Crystal & Case & Functional & Remark & Result \\
\hline
pristine Si(001)(2×1) & band of the bend of SiH bonded to three Si (2 modes per cell) at the reacting site after the step SbH3(g) → SbH2* + H* (at the two atoms of one dimer (bare Si and bare Si)), 2.4 nm² supercell & r2SCAN+rVV10 & the product may have lower forms & harmonic wavenumber of the lowest mode in the band 619 1/cm; harmonic vibrational frequency of the band's highest mode 625 1/cm \\
α-cristobalite SiO$_2$(101) with a single-silanol density of 4.9 nm⁻² & band of the antisymmetric deformation of CH3 bonded to C (mixed with the antisymmetric deformation of CH3 bonded to O; 2 modes per cell) at the reacting site after the step O-H* + Si(nPr)(OMe)3 → O-Si(nPr)(OMe)2* + MeOH, 1.6 nm² supercell & r2SCAN+rVV10 & such values missed their lab check in r2SCAN+rVV10; the product may have lower forms & harmonic wavenumber of the lowest mode in the band 1470 1/cm; harmonic vibrational frequency of the band's highest mode 1489 1/cm; harmonic wavenumber for polarization perpendicular to the surface 1488 1/cm; harmonic vibrational wavenumber for polarisation in the surface plane 1476 1/cm \\